First-principles data

formula & space group & method & remark & result \\
\hline
trigonal Pb3Mn2PaO9 & P-3m1 & r2SCAN+U & - & energy of formation -2.12 eV/atom \\
cubic TaFe4Co & F-43m & DFT-r2SCAN & - & interband ε2 (3 eV) 17; interband ε2 (5 eV) 10 \\
La2MgZn4Si3 & P-4m2 & DFT-r2SCAN & - & mean Bader basin volume (La) 22.7 Å³; mean Bader basin volume (Mg) 6.6 Å³; mean Bader basin volume (Zn) 18.0 Å³; mean Bader basin volume (Si) 22.6 Å³ \\
orthorhombic PrSiP3 & Pna21 & r2SCAN shifted to the HSE06 gap & 4f levels left out & computed onset above band gap 0.21 eV; onset of direct absorption at 10 per μm 2.14 eV; direct absorption at 589 nm 9.2 per μm; efficiency of an ideal solar cell 0.5 μm thick by direct absorption 22.7 % \\
cubic NbCrMnGa & F-43m & DFT-r2SCAN & - & magnetisation 0.63 T; spin polarisation at Fermi level -90 % \\
orthorhombic Sr4Cu3Si & Pmm2 & DFT-r2SCAN & - & field gradient Vzz (Si) 2.71 ×10²¹ V/m²; field gradient's asymmetry (Si) 0.14 \\
orthorhombic Ti6PtC4 & Cmcm & DFT-r2SCAN & - & states at the Fermi level per eV per atom of its element (Ti 3d) 0.45; states at the Fermi level per eV per atom of its element (Pt 5d) 0.22; states at the Fermi level per eV per atom of its element (C 2p) 0.071 \\
monoclinic HgUO2(TeO3)2 & C2/m & r2SCAN+rVV10 & - & effective density of valence states at 300 K 4.1e+19 per cm³; distance to the next valence band 0.70 eV \\
rhombohedral LaNiPdAl & R3m & DFT-r2SCAN & - & resistivity times mean free path along worst axis 20.0 ×10⁻¹⁶ Ω m² \\
monoclinic Mg6In5Ge & P2/m & DFT-r2SCAN & - & states at the Fermi level per eV per atom of its element (In 5s) 0.097; states at the Fermi level per eV per atom of its element (In 5p) 0.41; states at the Fermi level per eV per atom of its element (Ge 4s) 0.068; states at the Fermi level per eV per atom of its element (Ge 4p) 0.38 \\
tetragonal MgZr & P4/nmm & DFT-r2SCAN & - & shear modulus 29.9 GPa; Young's modulus 76.5 GPa; Poisson ratio 0.28; density 4.17 g/cm³; hydrostatic bulk modulus 57.0 GPa; universal anisotropy index 4.6 \\
YNiZn2 & Cmcm & DFT-r2SCAN & metallic, and in good metals electrons carry most of the heat & bulk over shear modulus 2.89; longitudinal sound speed 4.39 km/s; transverse sound speed 2.13 km/s; mean sound speed 2.40 km/s; Debye temperature 279 K; minimum lattice thermal conductivity 0.74 W/(m K) \\
tetragonal CaRu2B2 & I4/mmm & DFT-r2SCAN & - & interband ε2 (3 eV) 9.1; interband ε2 (5 eV) 9.1 \\
rhombohedral CuAgAu4Zn2 & R-3m & DFT-r2SCAN & - & states at the Fermi level per eV per atom of its element (Cu 3d) 0.098; states at the Fermi level per eV per atom of its element (Ag 4d) 0.048; states at the Fermi level per eV per atom of its element (Au 5d) 0.061; states at the Fermi level per eV per atom of its element (Zn 3d) 0.005 \\
CaMn5Cl12 & C2/m & r2SCAN+U+rVV10 shifted to the HSE06 gap & - & onset of direct absorption at 1 per μm 5.59 eV; computed onset above band gap 0.82 eV; onset of direct absorption at 10 per μm 6.57 eV; direct absorption at 589 nm 0.00 per μm; efficiency of an ideal solar cell 0.5 μm thick by direct absorption 0.0 % \\
tetragonal Fe4Rh5 & I4/mmm & DFT-r2SCAN & - & interband ε2 (0.5 eV) 114; interband ε2 (0.75 eV) 76; interband ε2 (1 eV) 52; interband ε2 (1.25 eV) 50; interband ε2 (1.5 eV) 44; interband ε2 (2 eV) 35 \\